compound  space group  case  theory  remark  surface energy [J/m2]  measured
ZrLu2Ba  P-6m2  (11-20) facet, 3.5 Å slab  DFT-PBE  doubtful: it includes the strain energy of another functional's geometry  1.02  -
FePd  R-3m  (11-20) facet, 9.5 Å slab  DFT-PBE  -  1.64  -
WC-type NbN  -  (11-20) facet, 11.8 Å slab  MACE-MPA-0 (machine-learned potential)  -  2.40  -
In2GaSb3  I-4m2  (100) surface, 6.8 Å film  DFT-PBEsol  -  0.51  -
MoZrN2  P-6m2  (11-20) facet, 9.0 Å slab  PET-MAD-S 1.6 (machine-learned potential)  -  1.73  -
orthorhombic MgSiN2  Pna21  (100) facet, 5.3 Å slab  PW91  doubtful: it includes the strain energy of another functional's geometry  1.71  -
Al3Cu2Ni2  C2/m  (001) facet, 5.9 Å slab  MACE-MPA-0 (machine-learned potential)  -  1.69  -
ZnSe  -  (110) facet, 10.0 Å slab  DFT-PBEsol  -  0.42  surface energy 0.6 J/m² ((110) face, fracture energy, fracture experiments)
CoN  F-43m  (110) surface, 7.5 Å film  DFT-PBE  -  1.16  -
KHg2  Imma  (110) surface, 6.7 Å film  DFT-PBE  -  0.22  -
InGaP2  R-3m  (11-20) surface, 3.7 Å film  DFT-r2SCAN  -  0.44  -
Ti2CN  Pmmn  (001) surface, 12.0 Å film  PET-OMat-S (machine-learned potential)  -  3.58  -
Zn6TeS2Se3  C2  (100) facet, 6.0 Å slab  Stillinger-Weber (force field)  -  1.00  -
ilmenite SnMgO3  -  (0001) facet, 4.7 Å slab  DFT (LDA)  -  1.17  -
C14 Mn2Zr  -  (10-10) facet, 4.2 Å slab  DFT-PBEsol  -  2.60  -
GaPO4  I-4  (100) facet, 7.4 Å slab  MACE-MPA-0+D3(BJ) (machine-learned potential)  -  0.99  -
Ta2O5  Cmmm  (010) facet, 13.1 Å slab  DFT-r2SCAN  -  0.79  -
tetragonal InLiO2  -  (100) facet, 6.5 Å slab  DFT-PBEsol  -  0.79  -
Ga2In2P3As  R3m  (11-20) facet, 8.2 Å slab  PBE+D3  doubtful: it includes the strain energy of another functional's geometry  0.68  -
CaBAs  C2/m  (010) facet, 3.6 Å slab  DFT-r2SCAN  doubtful: the cells may differ in a second way, such as a distortion that only some of them made, so their differences needn't come from the stated change  0.36  -
δ′-Ti2N  I41/amd  (001) surface, 4.4 Å film  DFT (LDA)  -  2.18  -
Ta2Be  I4/mcm  (101) facet, 9.4 Å slab  MACE-MPA-0 (machine-learned potential)  -  2.43  -
SnPbSSe  P3m1  (11-20) facet, 4.1 Å slab  DFT-r2SCAN  doubtful: it includes the strain energy of another functional's geometry  0.16  -
PtIr  R-3m  (11-20) surface, 6.9 Å film  DFT-PBE  doubtful: it includes the strain energy of another functional's geometry  2.29  -